crystal	space group	system	method	result
Hf2Nb2TaC5	R3m	-	DFT-PBEsol	formation energy from the elements -0.82 eV atom⁻¹
CrMn2AlN	P4/mmm	cell parameters taken from CrMn2GaN	rSCAN	mean density of states in a window of roughly ±0.2 eV centred on E_F 0.599 states/eV per atom; spin polarization P close to the Fermi level -16.61 %; maximum local spin moment 2.491 Bohr magnetons